{"compound": "rhombohedral LaAlO3", "space_group": "R-3c", "system": "missing lanthanum atom paired with a fluorine-on-oxygen substitution, ground-state configuration in each charge state", "method": "r2SCAN", "remark": "rough, as the host's stress is far from linear; not checked against measurements", "Ω_rel for q = -2 with EF at the valence-band maximum [Å3]": -0.8, "relaxation volume of the defect with charge -2, electron chemical potential at the CBM [Å3]": 1.1, "strain derivative of the defect formation energy, dE_f/dε, for biaxial tension in the (001) plane, q = -2, EF at the VBM [meV/%]": 83, "minimum ∂E_form/∂ε over orientations, uniaxial tension along [100] with lateral relaxation, charge state -2, Fermi level at Ev [meV/%]": -42, "maximum strain derivative of the defect formation energy over orientations, uniaxial tension along [100], charge state -2, Fermi level at the VBM [meV/%]": 49}
{"compound": "N-on-O substitutional defect near the amorphous SiO2/amorphous InGaZnO4 heterointerface", "system": "1.3 Å from interface 1 on the amorphous InGaZnO4 side", "method": "TASK", "remark": "one site in one model; a metastable level in HSE06; the glass itself may hold the carrier; includes a wider rearrangement of the stack; an unsure charge correction; the same calculation in HSE06 missed its lab check", "Fermi level above the amorphous InGaZnO4 VBM at which charge states +5 and +4 have equal formation energy [eV]": 2.02}